| Formula | Symmetry | Functional | Result |
|---|---|---|---|
| orthorhombic Rb<sub>2</sub>CoO<sub>3</sub> | Cmce | r2SCAN meta-GGA | G-modulus 18 GPa; Young's modulus 46 GPa |
| tetragonal V<sub>4</sub>Ni<sub>5</sub> | I4/mmm | r2SCAN meta-GGA | volume 11.6 A^3/atom |
| MnPO4 | C2/c | r2SCAN+U | maximum local moment m<sub>max</sub> 3.32 μ_B; magnetization 0.70 T; min(E<sub>non</sub>-FM) − E<sub>FM</sub> 5 meV per magnetic atom |
| MgFeGa | I4/mmm | r2SCAN meta-GGA | density ρ 4.89 g/cm^3; decomposition energy ΔE<sub>d</sub> (compound minus competing phases) 226 meV atom⁻¹; cohesive energy E<sub>c</sub> 2.99 eV/atom; density of states at the Fermi level 0.39 per eV per atom |
| tetragonal ZrReO<sub>4</sub> | I4<sub>1</sub>md | HSE06 hybrid DFT | computed E<sub>gap</sub> 1.83 eV |
| monoclinic K<sub>4</sub>Ti<sub>5</sub>(CN<sub>2</sub>)<sub>10</sub> | C2/m | r2SCAN meta-GGA | volume 12.9 A^3/atom |
| rhombohedral GeTeSe<sub>4</sub> | R-3m | r2SCAN+rVV10 | density ρ 5.22 g/cm^3; decomposition energy ΔE<sub>d</sub> (compound minus competing phases) 137 meV atom⁻¹; cohesive energy E<sub>c</sub> 2.92 eV/atom; density of states at the Fermi level 0.23 per eV per atom |
| cubic Mn<sub>4</sub>TiN<sub>4</sub> | P-43m | r2SCAN meta-GGA | volume 11.7 A^3/atom |